Crystal; Symmetry; Theory; Result
YbAc2Mg; Fm-3m; r²SCAN; density of states at the Fermi level 0.73 per eV per atom
Pd4AuZn5; P4/mmm; r²SCAN; "palladium 4d occupation number per atom 9.6; Pd 4d-band center vs. EF (occupied states) -3.39 eV; gold 5d occupation number per atom 9.8; Au 5d-band center vs. EF (occupied states) -5.15 eV; zinc 3d occupation number per atom 10; Zn 3d-band center vs. EF (occupied states) -7.61 eV"
monoclinic Ba2(CN2)BrCl; No. 8; r2SCAN+rVV10; "ΔE_hull 11 meV atom⁻¹; cohesive energy per atom 5.28 eV/atom; mass per unit volume 4.02 g/cc"
orthorhombic LuScS2Cl2; No. 25; r2SCAN+rVV10; "mean Bader charge on lutetium atoms 2.03 e; mean Bader charge on scandium atoms 1.94 e; mean Bader charge on sulfur atoms -1.28 e; mean Bader charge on chlorine atoms -0.71 e"
orthorhombic Li4SrYb2P4; No. 71; r²SCAN; "ytterbium 5d occupation number per atom 1.9; ytterbium 4f occupation number per atom 13.7; Yb 4f-band center vs. EF (occupied states) -0.42 eV; phosphorus 3p occupation number per atom 4.3; P 3p-band center vs. EF (occupied states) -2.93 eV"
trigonal Ba2AlV2F11; No. 145; r2SCAN+U; "shortest Al–F bond length 1.73 angstrom; shortest V–F bond length 2.03 angstrom; shortest Ba–F bond length 2.60 angstrom"
Ti5AlTe2; I4/mcm; r²SCAN; mean atomic volume 17.7 Å³ per atom
monoclinic BaGa2UBr8; No. 10; r2SCAN+U; "shortest U–Br bond length 2.72 angstrom; shortest Ga–Br bond length 2.86 angstrom; shortest Ba–Br bond length 3.20 angstrom"
Rb6PbBr8; R-3; r2SCAN+rVV10 shifted to the HSE06 gap; "n∞ 1.74; high-frequency dielectric constant ε∞ 3.03; refractive index at a wavelength of 589 nm 1.78; Δn(λ → ∞) 0.003; 589 nm birefringence 0.004; Abbe value 25"
orthorhombic CsDyCdSe3; No. 63; r2SCAN+rVV10; "mean Bader charge on cesium atoms 0.81 e; mean Bader charge on dysprosium atoms 1.90 e; mean Bader charge on cadmium atoms 0.65 e; mean Bader charge on selenium atoms -1.12 e"
triclinic C26H6F10N2; No. 2; r2SCAN+rVV10; "rate of change of the band gap with pressure -76.8 meV/GPa; theoretical dE_g/d ln V 1.00 eV; theoretical direct-gap volume deformation potential aV 0.88 eV; bulk modulus B 13.0 GPa"
monoclinic BaO2; No. 15; r²SCAN; "abs(CQ) for O 17.8 MHz; O NQR frequency ν_NQR (highest line) 5.33 MHz"